Computed values

HSE06 on r²SCAN geometries run on InGaZnO4 with an amorphous structure, O atom (neighbours Ga at 1.90 Å (which has 5 O), Zn at 1.98 Å (3 O), In at 2.19 Å (4 O), In at 2.42 Å (4 O); 2.84 Å from the defect) at an O vacancy (charge +1; the missing O was bonded to 2 In, 1 Ga and 1 Zn; nearest metals Zn at 2.2 Å, In at 2.2 Å, In at 2.4 Å, Ga at 2.8 Å and Zn at 3.2 Å) (remark: not checked against measurements; a learned potential made the glass; it may ionize in a larger cell; this form is never the stable one in HSE06) finished: isotropic ¹⁷O hyperfine coupling = -115 MHz, principal ¹⁷O hyperfine value (smallest in size) = -104 MHz, principal ¹⁷O hyperfine value (middle in size) = -104 MHz, principal ¹⁷O hyperfine value (largest in size) = -138 MHz